GaSb–In<sub>0.3125</sub>Al<sub>0.6875</sub>As<sub>0.0625</sub>Sb<sub>0.9375</sub> heterointerface grown on In<sub>0.3125</sub>Al<sub>0.6875</sub>As<sub>0.0625</sub>Sb<sub>0.9375</sub>(001) by HSE06+SOC → conduction band offset ΔE<sub>c</sub> (positive if lower in GaSb) 0.624 eV, valence band offset ΔE<sub>v</sub> (positive if lower in In<sub>0.3125</sub>Al<sub>0.6875</sub>As<sub>0.0625</sub>Sb<sub>0.9375</sub>) 0.396 eV, calculated E<sub>g</sub>(GaSb) 0.270 eV, calculated E<sub>g</sub>(In<sub>0.3125</sub>Al<sub>0.6875</sub>As<sub>0.0625</sub>Sb<sub>0.9375</sub>) 1.29 eV
In<sub>0.9375</sub>Al<sub>0.0625</sub>As<sub>0.9375</sub>Sb<sub>0.0625</sub>–In<sub>0.6875</sub>Al<sub>0.3125</sub>As<sub>0.1875</sub>Sb<sub>0.8125</sub> heterointerface grown on GaSb(001) by HSE06+SOC → conduction band offset ΔE<sub>c</sub> (positive if lower in In<sub>0.9375</sub>Al<sub>0.0625</sub>As<sub>0.9375</sub>Sb<sub>0.0625</sub>) 0.788 eV, valence band offset ΔE<sub>v</sub> (positive if lower in In<sub>0.6875</sub>Al<sub>0.3125</sub>As<sub>0.1875</sub>Sb<sub>0.8125</sub>) -0.499 eV, calculated E<sub>g</sub>(In<sub>0.9375</sub>Al<sub>0.0625</sub>As<sub>0.9375</sub>Sb<sub>0.0625</sub>) 0.298 eV, calculated E<sub>g</sub>(In<sub>0.6875</sub>Al<sub>0.3125</sub>As<sub>0.1875</sub>Sb<sub>0.8125</sub>) 0.587 eV